| Crystal | Case | Method | Remark | Result |
|---|---|---|---|---|
| Zn$_{2}$SnO$_{4}$ (P$_{4122}$) with Mo replacing 25% of the Sn atoms, i.e. 3.1×10²¹ Mo atoms per cm³ | periodic array of neutral dopants, at the undoped r2SCAN lattice, no spin-orbit coupling | r2SCAN meta-GGA | not checked against measurements | doping-induced shift of the lowest level of the split valence band edge (majority spin) -0.193 eV; spectral weight of the lowest majority-spin VBM-derived level 22 %; doping-induced valence-band-edge shift ΔE$_{v}$ for the second-lowest split component (majority spin) 0.017 eV; VBM spectral weight in the second lowest of its split levels (majority spin) 71 % |
| 4H-SiC (P63mc) with Be on 2.78% of the Si sites (1.3×10²¹ cm⁻³) | periodic array of neutral dopants, site beside 4 C (hexagonal), at the undoped r2SCAN lattice, site symmetry 3m, no spin-orbit coupling | r2SCAN meta-GGA | not checked against measurements; another form is close in energy, and other methods may prefer it | shift of the lowest minority-spin VBM-derived level upon doping -0.232 eV; host VBM character of the lowest VBM-derived minority-spin level 41 %; ΔE on doping, 2nd-lowest split VBM level (minority spin) 0.376 eV; spectral weight of the 2nd-lowest sublevel of the split VB edge for minority spin 58 % |
| 2H-MoTe2 (P63/mmc) with O on 6.25% of the Te sites (1.6×10²¹ cm⁻³) | bulk layered crystal, periodic array of neutral dopants, at the undoped r2SCAN+rVV10 lattice, no spin-orbit coupling | r²SCAN on r²SCAN+rVV10 geometries | not checked against measurements | shift of the lowest VBM sublevel (doped − undoped) -0.436 eV; VBM spectral weight (lowest split component) 28 %; doping-induced shift of the second-lowest sublevel of the split valence band edge 0.331 eV; SW of the 2nd-lowest VBM sublevel 61 % |
| Si$_{3}$Ge (space group P-4m2) in which Ga replaces 1.56% of the Ge atoms (1.9×10²⁰ cm⁻³) | ordered alloy, periodic array of neutral dopants, at the undoped r2SCAN lattice, no spin-orbit coupling | LAK on r²SCAN geometries | not checked against measurements | shift of the lowest VBM sublevel (doped − undoped) -0.237 eV; VBM spectral weight (lowest split component) 7 %; doping-induced shift of the second-lowest sublevel of the split valence band edge 0.050 eV; SW of the 2nd-lowest VBM sublevel 92 % |